{"formula": "non-polar Pbcn phase of HfO₂ with 6.25% of the cations replaced by Ba and 12.5% by Nb", "case": "stress-free, Hf₂₆Nb₄Ba₂O₆₄ SQS supercell, one configuration", "xc": "HSE06 on r²SCAN+rVV10 geometries", "remark": "not checked against measurements", "relative energy (polar Pca2_1 phase = 0) [meV per formula unit]": -66.0}
{"formula": "vacancy-compensated C-doped Hf₀.₅Zr₀.₅O₂ (monoclinic, P21/c) with 1.56% C on anion sites and 1.56% vacancies on O sites", "case": "stress-free, Hf₁₆Zr₁₆CO₆₂ SQS supercell, one configuration", "xc": "GGA-PBEsol", "remark": "not checked against measurements", "relative energy (polar Pca2_1 phase = 0) [meV per formula unit]": -66.5}
{"formula": "tetragonal (P42/nmc) HfO2 with La on 12.5% of the cation sites and compensating vacancies on 3.12% of the O sites, with the dopants clustered on neighbouring sites", "case": "stress-free, Hf28La4O62 cell", "xc": "HSE06 on r²SCAN+rVV10 geometries", "remark": "the same calculation in r2SCAN+rVV10 missed its lab check; the polar phase is strongly distorted; the tetragonal cell is distorted, and is tetragonal only on average", "relative energy (polar Pca2_1 phase = 0) [meV per formula unit]": -15.6}
{"formula": "monoclinic (P21/c) ZrO2 with Sc on 12.5% of the cation sites and Mo on 6.25% of the cation sites", "case": "stress-free, one quasi-random Zr26Sc4Mo2O64 cell", "xc": "GGA-PBEsol", "remark": "not checked against measurements", "relative energy (polar Pca2_1 phase = 0) [meV per formula unit]": -55.1}
{"formula": "monoclinic HfO₂, space group P21/c, with Si on 3.12% and Ti on 3.12% of cation sites", "case": "stress-free, Hf₃₀SiTiO₆₄ SQS supercell, one configuration", "xc": "GGA-PBEsol", "remark": "not checked against measurements", "relative energy (polar Pca2_1 phase = 0) [meV per formula unit]": -61.2}
{"formula": "antipolar orthorhombic (Pbca) Hf0.5Zr0.5O2 with Y on 3.12% of the cation sites and H on 1.56% of the anion sites", "case": "stress-free, one quasi-random Zr16Hf15YO63H cell", "xc": "GGA-PBEsol", "remark": "not checked against measurements", "relative energy (polar Pca2_1 phase = 0) [meV per formula unit]": -11.2}
{"formula": "orthorhombic Pbca (antipolar) ZrO₂ doped with Sr at a 3.12% cation-site fraction and O-deficient through 1.56% compensating and 3.12% uncompensated O-site vacancies", "case": "stress-free, Zr₃₁SrO₆₁ SQS supercell, one configuration", "xc": "LDA", "remark": "not checked against measurements", "relative energy (polar Pca2_1 phase = 0) [meV per formula unit]": -11.9}
{"formula": "P21/c monoclinic phase of Hf₀.₅Zr₀.₅O₂ with Eu dopants at 18.8% of cation sites and charge-neutralizing O vacancies at 4.69% of sites", "case": "stress-free, Hf₁₃Zr₁₃Eu₆O₆₁ SQS supercell, one configuration", "xc": "HSE06 on r²SCAN+rVV10 geometries", "remark": "not checked against measurements; the polar phase is strongly distorted; a more distorted form of the stress-free polar phase is lower", "relative energy (polar Pca2_1 phase = 0) [meV per formula unit]": -31.9}
{"formula": "monoclinic Hf₀.₅Zr₀.₅O₂, space group P21/c, with Ca on 6.25% and Ta on 12.5% of cation sites", "case": "stress-free, Hf₁₃Zr₁₃Ta₄Ca₂O₆₄ SQS supercell, one configuration", "xc": "LDA", "remark": "not checked against measurements", "relative energy (polar Pca2_1 phase = 0) [meV per formula unit]": -57.5}
{"formula": "tetragonal HfO₂:Ga,V (P42/nmc, 9.38% Ga and 9.38% V relative to all cations)", "case": "stress-free, Hf₂₆Ga₃V₃O₆₄ SQS supercell, one configuration", "xc": "GGA-PBEsol", "remark": "the same calculation in r2SCAN+rVV10 missed its lab check; the tetragonal cell is distorted, and is tetragonal only on average", "relative energy (polar Pca2_1 phase = 0) [meV per formula unit]": -27.9}
{"formula": "Li-doped antipolar orthorhombic Pbca HfO₂ with 6.25% Li on the cation sites and 4.69% charge-compensating O vacancies on the O sites", "case": "stress-free, Hf₃₀Li₂O₆₁ SQS supercell, one configuration", "xc": "GGA-PBEsol", "remark": "not checked against measurements", "relative energy (polar Pca2_1 phase = 0) [meV per formula unit]": -7.7}
{"formula": "tetragonal HfO₂:Y,P (P42/nmc, 6.25% Y and 6.25% P relative to all cations)", "case": "stress-free, Hf₂₈Y₂P₂O₆₄ SQS supercell, one configuration", "xc": "r²SCAN", "remark": "the same calculation in r2SCAN+rVV10 missed its lab check; the tetragonal cell is distorted, and is tetragonal only on average", "relative energy (polar Pca2_1 phase = 0) [meV per formula unit]": -86.3}
{"formula": "Ti-doped tetragonal Hf₀.₇₅Zr₀.₂₅O₂ (P42/nmc) with 3.12% of the cation sites substituted", "case": "stress-free, Hf₂₃Zr₈TiO₆₄ SQS supercell, one configuration", "xc": "GGA-PBEsol", "remark": "the same calculation in r2SCAN+rVV10 missed its lab check", "relative energy (polar Pca2_1 phase = 0) [meV per formula unit]": 55.5}
{"formula": "Tb-doped antipolar orthorhombic Pbca HfO₂ with 6.25% Tb on the cation sites and 1.56% charge-compensating O vacancies on the O sites", "case": "stress-free, Hf₃₀Tb₂O₆₃ SQS supercell, one configuration", "xc": "HSE06 on r²SCAN+rVV10 geometries", "remark": "not checked against measurements", "relative energy (polar Pca2_1 phase = 0) [meV per formula unit]": -10.0}
{"formula": "P21/c monoclinic phase of Hf₀.₂₅Zr₀.₇₅O₂ with Ba dopants at 3.12% of cation sites and charge-neutralizing O vacancies at 1.56% of sites", "case": "stress-free, Zr₂₄Hf₇BaO₆₃ SQS supercell, one configuration", "xc": "r²SCAN+rVV10", "remark": "not checked against measurements", "relative energy (polar Pca2_1 phase = 0) [meV per formula unit]": -21.7}
{"formula": "antipolar orthorhombic (Pbca) ZrO2 with Tb on 6.25% of the cation sites and compensating vacancies on 1.56% of the O sites", "case": "stress-free, one quasi-random Zr30Tb2O63 cell", "xc": "r²SCAN+rVV10", "remark": "not checked against measurements", "relative energy (polar Pca2_1 phase = 0) [meV per formula unit]": -8.4}
{"formula": "P21/c monoclinic Hf₀.₅Zr₀.₅O₂ with cation-site La (6.25%) and anion-site H (3.12%)", "case": "stress-free, Hf₁₅Zr₁₅La₂O₆₂H₂ SQS supercell, one configuration", "xc": "LDA", "remark": "not checked against measurements", "relative energy (polar Pca2_1 phase = 0) [meV per formula unit]": -14.9}
{"formula": "tetragonal (P42/nmc) ZrO2 with Sc on 9.38% of the cation sites and V on 9.38% of the cation sites", "case": "stress-free, one quasi-random Zr26Sc3V3O64 cell", "xc": "GGA-PBEsol", "remark": "the same calculation in r2SCAN+rVV10 missed its lab check", "relative energy (polar Pca2_1 phase = 0) [meV per formula unit]": -25.5}